Simulation summary

HgMg4Se2Te3 (R3m), +0.8% uniaxial strain along [11-20]; r²SCAN; calculated smallest direct gap 1.184 eV
BiInO3 (Pna21), +2.25% biaxial strain in the (100) plane; r²SCAN; median energy of optical transitions 6.404 eV; strain energy 4.815 meV atom⁻¹; mean in-plane normal stress in the tension-positive convention 2.598 GPa
tetragonal Ta5Ga3 (I4/mcm), -0.8% biaxial strain in the (110) plane; r²SCAN; lattice strain perpendicular to the (110) planes 0.508 %
orthorhombic WAu3 (Pmmn), +0.75% uniaxial strain along [010]; HSE06; density of electronic states g(E) within roughly 0.2 eV on either side of the Fermi level 0.799 states/eV per atom; strain energy 0.284 meV atom⁻¹; uniaxial stress (tension positive) 0.762 GPa